First-principles data

the reaction SiClF3* → SiClF2* + F* on Si-terminated hexagonal MoSi2(10-11) by harmonic transition-state theory on RPBE//rev-vdW-DF2 (remark: the reactant is unbound in this method, so this means little) => base-10 logarithm of the forward reaction rate constant in s⁻¹ at 200 °C -0.1, base-10 logarithm of the forward reaction rate constant in s⁻¹ at 300 °C 2.0, base-10 logarithm of the forward reaction rate constant in s⁻¹ at 400 °C 3.5
Co(acac)2 adsorbed on Al/Co-terminated CoAl(110), acac: acetylacetonate by rev-vdW-DF2 => max. C-O bond length (adsorbate) 1.41 Å
aqueous conversion of [Cu(S2O3)(H2O)3]⁻ (roughly seesaw, singlet, ligand bound by 1 S) to [Cu(S2O3)(H2O)]⁻ (linear, singlet, ligand bound by 1 S), balanced by liquid water; ligand, in any protonation state: thiosulfate by r2SCAN-D4/SMD//B3LYP-D4 with no outer waters (remark: not checked against measurements) => standard free energy change ΔG° at 25 °C 4.5 kJ/mol
InP (indium(III) phosphide), Cd replacing In by HSE (remark: not checked against measurements) => highest stable charge state 0.00 e, lowest thermodynamically stable charge state -1 e